Calculated properties

[DFT-HSE06] NiFe2SiO6 (C2/m, no. 12): calculated direct gap Eg^dir = 3.10 eV, density = 4.82 g/cc
[DFT-HSE06] SnNbO3F (P21/c, no. 14): calculated direct gap Eg^dir = 2.99 eV, density = 5.37 g/cc, energy above the lowest-energy combination of other phases = 17 meV/atom
[DFT-r2SCAN] TiTaN3 (titanium tantalum nitride) (Pcca, no. 54): calculated direct gap Eg^dir = 0.75 eV
[HSE06+D3] N3S3Cl3 (P21/m, no. 11): calculated direct gap Eg^dir = 3.66 eV, density = 2.21 g/cc, energy above the lowest-energy combination of other phases = 415 meV/atom; vs measured: N3S3Cl3 (phase not stated): density = 2.09 g/cm³
[r²SCAN+U] FeScRuO5 (iron scandium ruthenium oxide) (P-1, no. 2): calculated direct gap Eg^dir = 0.52 eV
[DFT-HSE06] SrMgZr2N4 (strontium magnesium zirconium nitride) (R-3m, no. 166): calculated direct gap Eg^dir = 2.25 eV
[r²SCAN+rVV10] Sr2MgS3 (strontium magnesium sulfide) (P63/mmc, no. 194): calculated direct gap Eg^dir = 2.87 eV
[DFT-HSE06] Cs3Fe2GaO6 (cesium iron gallium oxide) (P21, no. 4): calculated direct gap Eg^dir = 4.69 eV
[r²SCAN+U+rVV10] CoSnO4 (cobalt tin oxide) (P21/c, no. 14): calculated direct gap Eg^dir = 0.88 eV
[DFT-r2SCAN] BaZnAl2S5 (barium zinc aluminum sulfide) (Pna21, no. 33): calculated direct gap Eg^dir = 3.52 eV
[DFT-HSE06] barium phosphate (R-3m, no. 166): calculated direct gap Eg^dir = 7.10 eV
[DFT-r2SCAN] Ca2Ga(CN2)2N (Cm, no. 8): calculated direct gap Eg^dir = 2.22 eV
[DFT-HSE06] LiGa2SbSe2 (I-4m2, no. 119): calculated direct gap Eg^dir = 0.91 eV
[DFT-HSE06] Cs4AsS5 (C2/m): calculated direct gap Eg^dir = 2.52 eV, calculated band gap including spin-orbit coupling = 2.46 eV
[DFT-HSE06] BaMn2Te2S (Pmmn): calculated direct gap Eg^dir = 2.96 eV, calculated band gap including spin-orbit coupling = 2.85 eV
[DFT-r2SCAN] Ga2WN4 (P3m1): calculated direct gap Eg^dir = 1.78 eV
[DFT-HSE06] SrYMgZr2N5 (R3m, no. 160): calculated direct gap Eg^dir = 2.18 eV
[DFT-HSE06] MgMo2O4 (magnesium molybdenum oxide) (Fd-3m, no. 227): calculated direct gap Eg^dir = 2.59 eV
[DFT-HSE06] NaMnFeO5 (sodium manganese iron oxide) (Cmc21, no. 36): calculated direct gap Eg^dir = 1.63 eV
[DFT-HSE06] sodium cuprate(III) (Fd-3m, no. 227): calculated direct gap Eg^dir = 2.12 eV, density = 4.99 g/cc, energy above the lowest-energy combination of other phases = 101 meV/atom
[DFT-HSE06] zinc silicon phosphide (P-4m2, no. 115): calculated direct gap Eg^dir = 1.46 eV; vs measured: ZnSiP2 (I-42d): smallest direct gap = 2.96 eV (298 K)
[DFT-HSE06] CsRaAs (cesium radium arsenide) (F-43m, no. 216): calculated direct gap Eg^dir = 1.65 eV
[DFT-r2SCAN] MgGa2GeN4 (Pmn21): calculated direct gap Eg^dir = 2.80 eV
[DFT-HSE06] SiSe2 (Ibam): calculated direct gap Eg^dir = 3.05 eV
[r²SCAN+rVV10] YSe2F (P21, no. 4): calculated direct gap Eg^dir = 0.78 eV
[DFT-r2SCAN] BaHg2(AsO4)2 (P-1, no. 2): calculated direct gap Eg^dir = 1.57 eV
[DFT-r2SCAN] Cs4NaPbNS3 (P-1): calculated direct gap Eg^dir = 0.62 eV
[DFT-HSE06] SrScAlTiO6 (P21): calculated direct gap Eg^dir = 4.87 eV
[r²SCAN+rVV10] Bi4O5S (Cc, no. 9): calculated direct gap Eg^dir = 1.21 eV
[DFT-HSE06] NaLaTc2O6 (sodium lanthanum technetium oxide) (Pmc21, no. 26): calculated direct gap Eg^dir = 2.66 eV, density = 6.31 g/cc, energy above the lowest-energy combination of other phases = -24 meV/atom
[DFT-HSE06] Mg2TeSe (P-4m2, no. 115): calculated direct gap Eg^dir = 2.84 eV
[DFT-HSE06] Ca2ScNbO6 (calcium scandium niobium oxide) (P21/c, no. 14): calculated direct gap Eg^dir = 4.91 eV